DFT results

When NbMn3Ag2O8 (C2/m) is calculated with PBE+U, the magnetic moment is 0.28 μB per atom.
We ran r²SCAN on VTiO4 (P-42_1m) and found that its DOS near EF (about ±0.4 eV) is 0.351 states/eV per atom, its spin polarization around the Fermi energy is 99.51 % and its largest on-site spin moment is 0.805 Bohr magnetons.
We ran PET-MAD-S 1.6 (machine-learned potential) on In2BSb3 (Imm2) (-1.2% strain applied along the [001] axis) and found that its mean atomic volume is 28.2 A^3/atom.
When Sn6In3CuAu2 (P3m1) is calculated with PET-OMat-S (machine-learned potential) (remark: without LO-TO splitting), the highest-frequency Γ mode without LO–TO splitting is 162 1/cm.